Calculated properties

When an isolated sheet of Nb$_2$MoS$_6$ is calculated with DFT-PBEsol, the density of states within about 0.2 eV of the Fermi energy is 0.664 states/eV per atom.
When HfZrMoSe$_6$ [P312] is calculated with rev-vdW-DF2, the density of states within about 0.2 eV of the Fermi energy is 0.576 states/eV per atom, the spin polarisation in the vicinity of the Fermi level is 21.05 % and the maximum site-projected spin moment is 0.934 μB.
We ran rSCAN on Ni$_3$Au$_3$Sn$_2$ [Pm] (+1.6% isotropic strain within the (001) plane) (remark: doubtful: the cells may differ in a second way, such as a distortion that only some of them made, so their differences needn't come from the stated change) and found that its density of states within about 0.2 eV of the Fermi energy is 0.498 states/eV per atom.
When ScAsRu$_2$O$_6$ [C2/m] is calculated with DFT (LDA), the density of states within about 0.2 eV of the Fermi energy is 0.626 states/eV per atom.
We ran AM05 on Au$_4$TeSe$_5$ [I4/m] and found that its density of states within about 0.2 eV of the Fermi energy is 0.425 states/eV per atom.
When ZrTaRu$_2$ [P4/mmm] (uniaxial strain ∥ [100]: -1.2%) is calculated with DFT-r2SCAN, the density of states within about 0.2 eV of the Fermi energy is 0.752 states/eV per atom, the mean Fermi velocity ⟨v$_F$⟩ is 3.792 10⁵ m/s, the E$_{strained}$ − E$_{unstrained}$ is 2.353 meV per atom and the longitudinal stress in uniaxial tension (+) or compression (−) is -3.805 GPa.
We ran DFT-r2SCAN on FeCoNi$_2$B$_4$ [Pm] (uniaxial strain ∥ [100]: -3%) and found that its density of states within about 0.2 eV of the Fermi energy is 0.369 states/eV per atom, its E$_{strained}$ − E$_{unstrained}$ is 9.099 meV per atom and its longitudinal stress in uniaxial tension (+) or compression (−) is -12.84 GPa.
We ran SG4 on WNiCu [Cmmm] and found that its density of states within about 0.2 eV of the Fermi energy is 0.884 states/eV per atom.
We ran SCAN+rVV10 on SnMo2Se2Te4 [P3m1] and found that its density of states within about 0.2 eV of the Fermi energy is 0.206 states/eV per atom.
We ran DFT-PBEsol on Ir$_3$Al [I4/mcm] (+2% isotropic strain within the (001) plane) and found that its density of states within about 0.2 eV of the Fermi energy is 0.828 states/eV per atom, its E$_{strained}$ − E$_{unstrained}$ is 13.34 meV per atom and its avg. in-plane stress (+ = tension) is 7.230 GPa.
We ran DFT (LDA) on tetragonal UFe4Si4 [I4/m] (remark: not the ground state) and found that its density of states within about 0.2 eV of the Fermi energy is 1.275 states/eV per atom, its spin polarisation in the vicinity of the Fermi level is 42.71 % and its maximum site-projected spin moment is 1.412 μB.
When V$_2$CSb [P6$_3$/mmc] (+4.5% isotropic strain within the (0001) plane) is calculated with HISS+SOC, the density of states within about 0.2 eV of the Fermi energy is 0.423 states/eV per atom.
We ran OFR2 on SnPb3 [Pmmn] and found that its density of states within about 0.2 eV of the Fermi energy is 0.239 states/eV per atom.
We ran DFT (LDA) on Mn2Au4Ag3 [C2/m] and found that its density of states within about 0.2 eV of the Fermi energy is 0.380 states/eV per atom, its spin polarisation in the vicinity of the Fermi level is -21.63 % and its maximum site-projected spin moment is 3.835 μB.
We ran r²SCAN+rVV10 on CsMnOSe [P4/nmm] (remark: not the ground state) and found that its density of states within about 0.2 eV of the Fermi energy is 0.845 states/eV per atom, its spin polarisation in the vicinity of the Fermi level is 99.79 % and its maximum site-projected spin moment is 4.179 μB.
When ScTiRu [P$\bar{6}$2m] is calculated with DFT-HSE06, the density of states within about 0.2 eV of the Fermi energy is 0.846 states/eV per atom.
When manganese aluminum [Pm$\bar{3}$m] (uniaxial strain ∥ [111]: +0.75%) is calculated with DFT (LDA), the density of states within about 0.2 eV of the Fermi energy is 1.115 states/eV per atom, the mean Fermi velocity ⟨v$_F$⟩ is 2.657 10⁵ m/s, the spin polarisation in the vicinity of the Fermi level is -82.23 %, the maximum site-projected spin moment is 1.727 μB, the E$_{strained}$ − E$_{unstrained}$ is 0.585 meV per atom and the longitudinal stress in uniaxial tension (+) or compression (−) is 2.138 GPa. In experiments on unstrained MnAl (τ, P4/mmm), the ordered moment is 1.94 μB (for Mn).
When AgCuCoSn [Pmmm] (shear strain of +4.5% between the [010] and [100] directions) is calculated with DFT-r2SCAN, the density of states within about 0.2 eV of the Fermi energy is 0.619 states/eV per atom, the mean Fermi velocity ⟨v$_F$⟩ is 3.792 10⁵ m/s, the E$_{strained}$ − E$_{unstrained}$ is 8.178 meV per atom and the tangential stress is 4.012 GPa.
When WPd$_7$ [I4/mmm] (at p = 1.5 GPa) is calculated with DFT-r2SCAN, the density of states within about 0.2 eV of the Fermi energy is 0.691 states/eV per atom.
When ScAuSn [P-62m] is calculated with DFT-r2SCAN, the density of states within about 0.2 eV of the Fermi energy is 0.418 states/eV per atom.
We ran DFT (LDA) on Fe$_7$Mn$_3$ [P3m1] and found that its density of states within about 0.2 eV of the Fermi energy is 1.235 states/eV per atom.
We ran r²SCAN-L on antiperovskite Sc3InN [Pm-3m] (at 1.5 GPa) and found that its density of states within about 0.2 eV of the Fermi energy is 0.498 states/eV per atom.
We ran DFT-PBEsol on Rh4CuAl3 [Pmmm] (at 3 GPa) and found that its density of states within about 0.2 eV of the Fermi energy is 0.417 states/eV per atom.
When MoCu$_5$ [Cmmm] is calculated with SOGGA, the density of states within about 0.2 eV of the Fermi energy is 0.524 states/eV per atom.